At the PBEsol level, Mg$_3$Cd$_2$ZnSe$_6$ (space group P1) (P1 ordered phase, 50% dissimilar pairs) shows a total energy with respect to the Cm configuration with 40% unlike-atom pairs of -2.431 meV per atom.